Q: What does LAK on r2SCAN geometries give for a Ga atom (neighbours O at 1.81, 1.91 and 1.96 Å; nearest metal Zn at 3.05 Å; 1.8 Å from the defect) with the most spin in its sphere at an O vacancy (charge +1; the missing O was bonded to 2 Ga and 1 Zn; nearest metals Ga at 1.8 Å, Zn at 2.0 Å, Ga at 2.6 Å, Ga at 3.0 Å and Zn at 3.5 Å) in InGaZnO4 (amorphous, quench rate = 3 K/ps) (remark: a learned potential made the glass; this form is never the stable one in HSE06)?
A: The local s spin magnetization inside the PAW sphere is 0.140 electrons, the p-electron spin moment of the atom within its PAW sphere is 0.113 electrons and the d spin density integrated over the atom's PAW sphere is 0.001 electrons.

Task: estimate the r²SCAN result for an H atom (neighbours Ga at 1.63 Å (which has 4 O), Zn at 1.86 Å (4 O); nearest O at 2.52 and 2.54 Å) at an O vacancy holding one H (charge 0; as H on metal; the missing O was bonded to 2 Ga and 1 Zn; nearest metals Zn at 1.8 Å, Ga at 1.9 Å, Zn at 2.5 Å, Ga at 2.8 Å and Ga at 3.3 Å) in amorphous Ga-Zn-O with Ga:Zn = 1:1 (remark: a learned potential made the glass; this form is never the stable one in HSE06).
Answer: local s spin magnetization inside the PAW sphere 0.002 electrons